DFT results

bct Sn(101) surface (I4/mmm, #139) (15.4 Å film) was studied in DFT-HSE06, where its density of states within about 0.2 eV of the Fermi level equals 0.538 states/eV per atom.
The (10-10) surface of Ti2Ru3Ga (P-3m1) (11.1 Å film) was studied in DFT-r2SCAN, where its density of states within about 0.2 eV of the Fermi level equals 0.429 states/eV per atom.
Ti3Rh4Au (R-3m, #166) was studied in WC, where its density of states within about 0.2 eV of the Fermi level equals 0.749 states/eV per atom.
Within DFT-HSE06, Ag5Cu4 (Fmmm, #69) is found to have a density of states within about 0.2 eV of the Fermi level of 0.257 states/eV per atom.
The (10-10) surface of Sc4Au3Ge (R-3m) (5.5 Å film) was studied in DFT-HSE06, where its density of states within about 0.2 eV of the Fermi level equals 0.437 states/eV per atom.
Within DFT-PBEsol, Nb5WMn4(101) surface (P4/mmm, #123) (12.0 Å film) is found to have a density of states within about 0.2 eV of the Fermi level of 0.743 states/eV per atom, a spin polarisation near the Fermi level of -3.46 % and a largest spin moment on one atom of 3.550 μB.
The (110) surface of Ta4Rh5In (P4/mmm) (6.1 Å film) was studied in DFT-r2SCAN, where its density of states within about 0.2 eV of the Fermi level equals 0.738 states/eV per atom.
Within DFT-r2SCAN, Ta (Im-3m, #229) is found to have a density of states within about 0.2 eV of the Fermi level of 1.280 states/eV per atom and a mean Fermi velocity of 6.123 10⁵ m/s.